1. clean (100)-oriented TiN surface, surface Ti atom (bonded to 5 N, and to S of the adsorbate; level with the adsorbate-free surface's top heavy atom) beside intact adsorbed COS, 0.86 nm⁻² coverage: PBEsol ΔSCF on r²SCAN+rVV10 geometries (remark: its lab check passed, but had no case like this) EB(Ti 2p3/2) − EB(substrate Ti 2p3/2) 0.06 eV